Computed values

1. S segregated at the Σ5 (210)[001] symmetric tilt grain boundary in bcc Mo, one solute atom per 0.89 nm²: RPBE (remark: only its sign in r2SCAN was checked against measurements) ΔW_sep per solute atom (Rice-Wang), solute at the most stable site of either fracture surface, negative for embrittlement -2.18 eV
2. substitutional Sb on Si sites at the (114)[1-10] symmetric tilt grain boundary of C11b-MoSi2, one solute atom per 0.81 nm²: r²SCAN (remark: not checked against measurements; the fracture surfaces are metastable; the host has moments that may be an artifact) ΔW_sep per solute atom (Rice-Wang), solute at the most stable site of either fracture surface, negative for embrittlement -2.26 eV, areal change in separation energy caused by the solute, for the most favorable site on either fracture surface -0.45 J/m^2, surface segregation energy from a substitutional site in bulk MoSi2, solute at its most stable site on either fracture surface (negative if bound) -3.23 eV
3. C at the Σ11 (113)[1-10] symmetric tilt grain boundary in fcc Ir, one solute atom per 0.86 nm²: r²SCAN (remark: only its sign was checked against measurements) ΔW_sep per solute atom (Rice-Wang), solute at the most stable site of either fracture surface, negative for embrittlement -1.77 eV, areal change in separation energy caused by the solute, for the most favorable site on either fracture surface -0.33 J/m^2
4. Cl occupying a Si site at the coincidence-site-lattice Σ5 (310)[001] symmetric tilt boundary in fluorite CoSi2, one solute atom per 0.89 nm²: RPBE (remark: not checked against measurements; a lower, rearranged form isn't counted; the host has moments that may be an artifact; the fracture surfaces are metastable) ΔW_sep per solute atom (Rice-Wang), as-cleaved solute site, negative for embrittlement -2.41 eV
5. Al substituting for Si at the (011) twin boundary in MnP-type NiSi, one solute atom per 0.66 nm²: RPBE (remark: not checked against measurements) ΔW_sep per solute atom (Rice-Wang), solute at the most stable site of either fracture surface, negative for embrittlement 0.06 eV
6. interstitial F at the coincidence interface of Pnma NiSi(010) with two sheets of graphene, one solute atom per 1.13 nm², matched at 4:21 surface cells, rotated by 12.6°, graphene strained by 2.4% and 1%: rev-vdW-DF2 (remark: the same calculation in r2SCAN missed its lab check; an idealized interface, with no sites tried inside the graphene) strengthening/embrittling energy per solute atom in the Rice-Wang model (solute on the cleaved graphene face, embrittling when negative) 3.35 eV
7. titanium at the coincidence-lattice interface of molybdenum (110) with the nitrogen-terminated (111) face of TiN, one solute atom per 0.98 nm², matched at 14:13 surface cells, rotated by 0.8°, TiN strained by 0.2% and -2.7%: r²SCAN (remark: this method missed its lab check; an idealized interface, with no sites tried inside the TiN; the fracture surfaces are metastable) Rice-Wang change in work of separation per solute atom, solute on the TiN fracture surface (negative if embrittling) -2.05 eV, change in work of separation per unit area, solute on the TiN fracture surface -0.33 J/m^2
8. F at the Σ3 (112)[1-10] symmetric tilt grain boundary of bcc W, one solute atom per 0.74 nm²: r²SCAN (remark: only its sign was checked against measurements) ΔW_sep per solute atom (Rice-Wang), as-cleaved solute site, negative for embrittlement -4.83 eV, change in ideal work of separation per area, solute remaining where cleavage leaves it -1.05 J/m^2
9. O at the coincidence interface of Ir(111) with Ta-terminated WC-type TaN(0001), one solute atom per 1.02 nm², matched at 16:13 surface cells, rotated by 13.9°, TaN strained by 2.7% and 2.7%: PBEsol (remark: the same calculation in r2SCAN missed its lab check; an idealized interface, with no sites tried inside the TaN; the conductor would break within itself first) solute-induced change in the work of separation per solute atom in the Rice-Wang model, solute on the Ir side after fracture (negative = embrittling) 0.49 eV
10. titanium impurity at the CSL Σ3 (112)[1-10] symmetric tilt boundary in face-centred cubic rhodium, one solute atom per 0.71 nm²: PBEsol (remark: only its sign in r2SCAN was checked against measurements) ΔW_sep per solute atom (Rice-Wang), solute at the most stable site of either fracture surface, negative for embrittlement -0.33 eV
11. Al substituted for Si at the (211) twin boundary of C11b-type WSi2, one solute atom per 0.85 nm²: RPBE (remark: not checked against measurements) ΔW_sep per solute atom (Rice-Wang), as-cleaved solute site, negative for embrittlement 0.67 eV
12. W solute at the hcp Ru Σ7 (0001) twist grain boundary, one solute atom per 1.33 nm²: RPBE (remark: only its sign in r2SCAN was checked against measurements) ΔW_sep per solute atom (Rice-Wang), solute at the most stable site of either fracture surface, negative for embrittlement -0.22 eV